crystal	symmetry	method	result
Hf$_3$InZn$_2$	P4/mmm	PBEsol	intrinsic resistivity at 300 K 27.2 μΩ cm
N$_4$TiW$_2$Zr	Amm2	r²SCAN	theoretical density 11.13 g/cm^3; average nearest-neighbor distance 2.139 Å; lattice parameter a 2.902 Å; cell length b 5.713 Å; c lattice constant 10.13 Å; mean Zr-site bond distance (CN = 6) 2.269 Å
V4MgC2Sb	P-6m2	SevenNet-0 (machine-learned potential)	formation energy -0.30 eV per atom
LaFe2Ge2	I4/mmm	HSE06	average volume per atom 17.0 Å³/atom